{"compound": "Nd3TiSb5", "space_group": "#193", "method": "r²SCAN+rVV10", "permittivity at 633 nm (ε1)": 5.6, "permittivity at 633 nm (ε2)": 23}
{"compound": "Zr3Ru5Si2", "space_group": "P4/mbm", "method": "DFT-r2SCAN", "permittivity at 633 nm (ε1)": 16, "permittivity at 633 nm (ε2)": 26}
{"compound": "Sc4Mg3Al", "space_group": "#166", "method": "DFT-r2SCAN", "permittivity at 633 nm (ε1)": -3.9, "permittivity at 633 nm (ε2)": 19}
{"compound": "Y6GeSb2Se3", "space_group": "#12", "method": "r²SCAN+rVV10", "permittivity at 633 nm (ε1)": 7.2, "permittivity at 633 nm (ε2)": 7.5}
{"compound": "SnMoO4", "space_group": "#109", "method": "DFT-r2SCAN", "permittivity at 633 nm (ε1)": 3.6, "permittivity at 633 nm (ε2)": 0.17}
{"compound": "Sr3Ga4", "space_group": "#63", "method": "DFT-r2SCAN", "permittivity at 633 nm (ε1)": -5.2, "permittivity at 633 nm (ε2)": 18}
{"compound": "YMgAgAl", "space_group": "#216", "method": "DFT-r2SCAN", "permittivity at 633 nm (ε1)": -1.5, "permittivity at 633 nm (ε2)": 14}
{"compound": "FeCo5", "space_group": "#65", "method": "DFT-r2SCAN", "permittivity at 633 nm (ε1)": -8.0, "permittivity at 633 nm (ε2)": 24}
{"compound": "YMg4Pt2", "space_group": "#136", "method": "DFT-r2SCAN", "permittivity at 633 nm (ε1)": -6.8, "permittivity at 633 nm (ε2)": 16}
{"compound": "Ag3Au2Zn9", "space_group": "#12", "method": "DFT-r2SCAN", "permittivity at 633 nm (ε1)": -17, "permittivity at 633 nm (ε2)": 21}
{"compound": "Ca2Ni2Al", "space_group": "#15", "method": "DFT-r2SCAN", "permittivity at 633 nm (ε1)": -7.9, "permittivity at 633 nm (ε2)": 17}
{"compound": "HfZrTiAg", "space_group": "#99", "method": "DFT-r2SCAN", "permittivity at 633 nm (ε1)": -11, "permittivity at 633 nm (ε2)": 29}
{"compound": "La2Cu3InGa4", "space_group": "#115", "method": "DFT-r2SCAN", "permittivity at 633 nm (ε1)": -2.3, "permittivity at 633 nm (ε2)": 19}
{"compound": "Zr4Ta3", "space_group": "#191", "method": "DFT-r2SCAN", "permittivity at 633 nm (ε1)": -3.5, "permittivity at 633 nm (ε2)": 28}
{"compound": "ScGa2", "space_group": "#191", "method": "DFT-r2SCAN", "permittivity at 633 nm (ε1)": 4.8, "permittivity at 633 nm (ε2)": 23}
{"compound": "TaNb6Zn", "space_group": "#38", "method": "DFT-r2SCAN", "permittivity at 633 nm (ε1)": -11, "permittivity at 633 nm (ε2)": 29}